First-principles data

Calculations on a N-on-B antisite complexed with a H interstitial defect (N_B–H_i) in hexagonal BN (at the measured lattice, charge -2, spin 1/2, about C1 symmetry, nucleus: B with 3 N at 1.43 to 1.44 Å, 2.39 Å from the atom with the most spin) with HSE yield a C_Q(¹¹B) of 4.08 MHz, a η of 0.13, a Voronoi spin population of the atom of 0.023 electrons, a s contribution to the site's PAW-sphere spin magnetisation of 0.006 electrons and a p-projected spin magnetization within the atom's PAW sphere of 0.014 electrons.